DFT results

At the r2SCAN with HSE06 band edges level, Ag(i) in monoclinic Ga2O3 (remark: a lower state may be missing; less sure for a partly filled d or f shell; an unsure finite-size correction; the host's gap may be too narrow) shows a transition level above valence band (+3/+2) of 0.84 eV and a transition level below conduction band (+3/+2) of 3.35 eV.

At the DD-r2SCAN level, Pt(i) in beta-Si3N4 (μ_tot(q = +1) = 1 μB, μ_tot(q = 0) = 0 μB) shows a transition level above valence band (+1/0) of 2.50 eV and a transition level below conduction band (+1/0) of 4.45 eV.